| crystal | symmetry | system | functional | remark | result |
|---|---|---|---|---|---|
| scandium telluride Sc5Te2 | Cmcm | neutral Te self-interstitial (Te(i)), supercell size: 28 atoms, chemical potential limit: Sc-rich | SG4 | doubtful: it includes the strain energy of another functional's geometry | formation energy 4.44 eV |
| tantalum niobium vanadium nitride Ta2Nb2VN5 | P-6m2 | - | r²SCAN+D3(BJ)-ATM | - | density of states within about 0.4 eV of the Fermi level 0.109 states/eV per atom |
| Ir4Co intermetallic | I4/m | (110) surface plane, 4.2 Å thick | HSE12s | - | computed band gap 0.00 eV |
| In2Al5As4Sb3 | Cm | neutral As-on-Al antisite (site 4 of 5), 42-atom cell | r²SCAN50 | - | computed widest gap near the Fermi level 2.545 eV; computed gap between filled and empty levels 2.545 eV; net spin moment of the cell 0.000 μB; largest spin moment on one atom 0.000 μB |